{"compound": "non-crystalline Ga-Zn oxide of metal composition Ga:Zn = 1:2", "system": "H atom (neighbours Zn at 1.69 Å (which has 3 O), Ga at 1.79 Å (4 O); nearest O at 2.46 and 2.51 Å) at interstitial H (charge -1; as H on metal; nearest metals Zn at 1.7 Å, Ga at 1.8 Å, Ga at 2.7 Å, Zn at 2.8 Å and Zn at 3.0 Å)", "method": "r²SCAN", "remark": "such values missed their lab check, which had only other elements; a learned potential made the glass; usually not the lowest form at this charge; includes a lasting rearrangement of the glass", "²H QCC (C_Q) [MHz]": 0.062, "η (EFG)": 0.19}
{"compound": "amorphous oxide with a metal composition of In:Ga:Zn = 5:1:3", "system": "O atom (bonded to 3 In and 1 Zn; 3.17 Å from the defect) at interstitial H (charge -1; as a hydroxyl; nearest metals Zn at 2.6 Å, In at 2.6 Å, Ga at 2.6 Å, Zn at 2.6 Å and Ga at 2.7 Å)", "method": "HSE06 on r2SCAN geometries", "remark": "such values missed their lab check; a learned potential made the glass; it may ionize in a larger cell; metals trap two of the electrons, and in HSE06 such forms are almost never as stable as charge +1; includes a lasting rearrangement of the glass", "C_Q (e²qQ/h) of ¹⁷O [MHz]": 2.42}